According to HSE06, FePdPt₂ [R3m] has a theoretical band gap of 0.00 eV. According to HSE06, K3CaHP2O8 [C2/m] has a theoretical band gap of 6.91 eV. According to r²SCAN, Ru₂SeS₃ [P2₁] has a theoretical band gap of 0.71 eV. According to HSE06, YInBr₆ [C2] has a theoretical band gap of 3.77 eV. According to r²SCAN, ScMn₃B₂ [P6/mmm] has a theoretical band gap of 0.00 eV. According to r²SCAN, La₅PdZn₄ [P4/mmm] has a theoretical band gap of 0.00 eV. According to HSE06, Ce₂HfVN₅ [Cmc2₁] has a theoretical band gap of 0.00 eV. According to HSE06, RbBiF₆ [R-3] has a theoretical band gap of 5.32 eV.